Computed values

According to PBEsol at r²SCAN's lattice, a Mn–S defect pair (MnGa–SN) in gallium(III) nitride (charge +1, Cs symmetry, local vibrational mode: the highest of 3, in a phonon gap) (remark: its lab check passed, but had no case like this) has a harmonic wavenumber of 392 cm-1.
At the RPBE at r²SCAN's lattice level, C on O's site next to Ga on In's site in bixbyite In2O3 [Ia-3] (charge +2, C1 symmetry, local vibrational mode: the 2nd highest of 3 found about its light atoms) (remark: its lab check passed, but had no case like this) shows a harmonic wavenumber of 1353 cm-1.
At the rev-vdW-DF2 level, the band of the Si-O stretch of OH bonded to La and Si (2 modes per cell) at the reacting site before the step La-O-H* + Hf(NMe2)4 → La-O-Hf(NMe2)3* + HNMe2 (earlier: LaCp3 binds at O-H and loses Cp as CpH, then H2O replaces the grafted group's Cp with OH, releasing CpH (twice)) on OH-terminated α-cristobalite SiO2(101) with 4.9 single Si-OH groups per nm² (1.6 nm² cell) (remark: such values missed their lab check in r2SCAN+rVV10; other bonds also changed, which the equation doesn't show) shows a harmonic wavenumber (intensity-weighted mean) of 915 cm-1.
According to PBEsol, the band of the C-C stretch of CH3 bonded to C (mixed with the N-C stretch of CH2 bonded to C and N; the 3rd highest in wavenumber of 3 such; 2 modes per cell) at the reacting site after the step Hf(NEtMe)4 → Hf(NEtMe)3* + NEtMe* on bare p(2x2) Si(100) slab with buckled Si–Si dimers (1.2 nm² cell) (remark: the product may have lower forms) has a harmonic wavenumber (intensity-weighted mean) of 883 cm-1.
At the rev-vdW-DF2 level, the band of the torsion of NH2 bonded to Si (mixed with the wag of NH2 bonded to Si; one mode per cell) at the reacting site after the step N-H* + HfCl4 → N-HfCl3* + HCl on a-Si3N4 with NH2 and NH surface densities of 4.3 and 4.3 nm⁻² (1.2 nm² cell) (remark: such values missed their lab check in r2SCAN+rVV10; one small patch, and a learned potential made the glass; the product may have lower forms; less sure, as it couples to atoms that were held) shows a harmonic wavenumber of 704 cm-1.
At the r2SCAN level, a F–H defect pair (F_O–H_i) in rhombohedral lanthanum aluminum oxide [R-3c] (charge 0, C1 symmetry, local vibrational mode: the highest of 3) shows a harmonic wavenumber of 1460 cm-1, a harmonic wavenumber (80-site cell, one k-point) of 1499 cm-1 and a harmonic wavenumber (D in place of the defect's H) of 1045 cm-1.
At the rev-vdW-DF2 level, the band of the rock of CH3 bonded to Si (mixed with the antisymmetric Si-C stretch of CH3 bonded to Si; the 3rd highest in wavenumber of 4 such; one mode per cell) at the reacting site after the step SiMe3Cl → SiMe3* + Cl* on bare α-Al2O3(0001) (1.4 nm² cell) (remark: such values missed their lab check in r2SCAN+rVV10; other bonds also changed, which the equation doesn't show; the product may have lower forms) shows a harmonic wavenumber of 733 cm-1.
According to RPBE, a Li interstitial (Li_i) in germanium (at the measured lattice, charge +1, Td symmetry, local vibrational mode: the only one, 3-fold degenerate) has a harmonic wavenumber (64-site cell, one k-point) of 368 cm-1.
According to HSE06 at r²SCAN's lattice, a B–C defect pair (BSi–CSi) in 4H-carborundum (4H polytype, charge 0, C1 symmetry, local vibrational mode: the 3rd highest of 5 found about its light atoms, mostly of atoms other than the defect's C and B, in a phonon gap) (remark: its lab check passed, but had no case like this; further local modes may be missing) has a harmonic wavenumber of 703 cm-1.
According to rev-vdW-DF2, the band of the antisymmetric Hf-O stretch of OH bonded to three Hf (mixed with the antisymmetric Hf-O stretch of OH bonded to two Hf; one mode per cell) at the reacting site after the step O-H* + HfCl4 → O-HfCl3* + HCl on HfO2(001) (monoclinic, hydroxylated, 7.6 bridging OH/nm²) (1.1 nm² cell) (remark: such values missed their lab check in r2SCAN+rVV10; the product may have lower forms; less sure, as it couples to atoms that were held) has a harmonic wavenumber of 406 cm-1.
At the r²SCAN+rVV10 level, the band of the bend of OH bonded to two Zn (the higher in wavenumber of 2 such; one mode per cell) at the reacting site after the step O-H* + O-AlMe2* → (O)2AlMe* + CH4 (earlier: AlMe3 monomer binds at O-H and loses Me as CH4) on OH-terminated amorphous InGaZnO4 (6.9 OH nm⁻²) (1.2 nm² cell) (remark: such values missed their lab check in r2SCAN+rVV10; one small patch, and a learned potential made the glass; noisy force constants; the product may have lower forms) shows a harmonic wavenumber of 773 cm-1 and a harmonic wavenumber with D in place of H of 578 cm-1.
According to r²SCAN+rVV10, the band of the Al-O stretch of OH bonded to Al (mixed with the bend of OH bonded to Al; motion of the slab's own bonds; 4 modes per cell) at the reacting site before the step O-H* + HfCl4 → O-HfCl3* + HCl on AlN(10-10) fully covered with Al–OH and N–H groups (one adsorbate per top-layer Al or N) (0.9 nm² cell) has a harmonic wavenumber (intensity-weighted mean) of 793 cm-1 and a harmonic wavenumber with D in place of H of 800 cm-1.
At the r2SCAN level, a C–vacancy defect pair (CAs–VAs) in aluminium arsenide (charge +2, Cs symmetry, local vibrational mode: the 2nd highest of 8) (remark: the structure may be metastable in r2SCAN) shows a harmonic wavenumber of 620 cm-1, a harmonic wavenumber (64-site cell, one k-point) of 625 cm-1 and a harmonic wavenumber (¹³C in place of ¹²C at the defect's C) of 600 cm-1.
At the RPBE at r²SCAN's lattice level, a Zn–H defect pair (Zn_Ga–H_i) in CuAu-I ordered InGaAs2 (In and Ga in alternate (001) planes (the real alloy is mostly random), charge 0, Cs symmetry, local vibrational mode: the 2nd highest of 3, a bend or wag of H across its bond to As) shows a harmonic wavenumber (64-site cell, one k-point) of 509 cm-1.